First-principles data

MoAg (Cmmm) by AM05 -> formation energy 0.49 eV/atom
Bi2Sb2As3Br3 (Cm), -3.6% uniaxial strain along [010], other dimensions held by PBE+D3(BJ) -> computed band gap 0.00 eV
ordered Ga$_{0.5}$Al$_{0.5}$As (P3m1), -2% equibiaxial strain in (0001) by SevenNet-0+D3(BJ) (machine-learned potential) -> lowest optical phonon at the zone centre (negative if imaginary) 71.10 cm⁻¹
CuPt-ordered InAs$_{0.5}$Sb$_{0.5}$ by GGA-PBEsol -> formation energy -0.11 eV/atom